Calculated properties

Crystal	Case	Method	Remark	Infrared intensity gained (per cell, as that of one line of the same height) [km/mol]
α-cristobalite SiO2(101) with a single-silanol density of 4.9 nm⁻²	gain peak (mostly the C-O stretch of O bonded to C and Hf) in the infrared difference spectrum (after less before, reacting groups only, field normal to the surface, 20 cm-1 line width) of the step O-HfCl3* + iPrOH → O-HfCl2(OiPr)* + HCl (earlier: HfCl4 binds at O-H and loses Cl as HCl), lateral cell size 1.6 nm²	r²SCAN+rVV10	not checked against measurements; the product may have lower forms	8.9